Computed values

Within DFT (r2SCAN), O in the symmetric tilt Σ3(111)/[1-10] GB of fcc Cu (solute on the Cu site 2.6 Å away from the interface plane, boundary area of 0.66 nm² per solute atom) (remark: this method missed its lab check) is found to have an impurity segregation energy, bulk Cu interstitial site as zero (negative = exothermic segregation) of 0.29 eV.